DFT results

- WSSe, 2D form, double layer, 180° relative rotation, S facing a hollow of the other layer: PBE+D3(BJ) lattice constant a 3.220 Å, mean distance to the nearest neighbour 2.454 Å, height between the outermost atoms 9.578 Å, spacing of the two layers' centres 6.317 Å
- rhombohedral Mg3Zn3S4Se2 in R3, No. 146, m/n superlattice, m = 2, n = 2: DFT-PBEsol density 3.505 g/cm³, mean distance to the nearest neighbour 2.388 Å, lattice constant a 6.841 Å, lattice constant c 38.93 Å, mean distance from Zn to its 4 nearest neighbours 2.392 Å, mean distance from Mg to its 4 nearest neighbours 2.459 Å
- GeC in P-6m2: rev-vdW-DF2 mean electron mass 0.38 electron masses
- NbSeTe, 2D form, bilayer, parallel stacking, Se above a hollow site: PBE+D3(BJ) density of states within about 0.2 eV of the Fermi level 0.969 states/eV per atom, binding energy of the two layers 0.613 J/m²